Calculated properties

r2SCAN meta-GGA predicts that monoclinic NaPuO₄ (space group P2₁/c) has a hole mass (at 14° from the normal to the ab plane) of 6.6 m_e, a hole mass (at 14° from a) of 12 m_e and a hole mass (along b) of 14 m_e.
r2SCAN shifted to the HSE06 gap predicts that monoclinic SrBiO₃ (space group C2/m) has a refractive index at 589 nm (at 50° from c) of 4.06, a refractive index at 589 nm (along b) of 4.95 and a refractive index at 589 nm (at 15° from a) of 5.00.
r2SCAN meta-GGA gives hexagonal ThPdIn (space group P6̄2m) a plasma frequency of 2.80 eV, a rms Fermi velocity of 3.80 ×10⁵ m/s, a resistivity times mean free path of 25.6 ×10⁻¹⁶ Ω m², a lowest plasma frequency of 2.36 eV, a highest plasma frequency of 3.51 eV and a resistivity times mean free path along best axis of 16.5 ×10⁻¹⁶ Ω m².
r2SCAN meta-GGA gives orthorhombic Ca₂Rh₄IrB₄ (space group Fmmm) a volume of 13.6 Å³ per atom.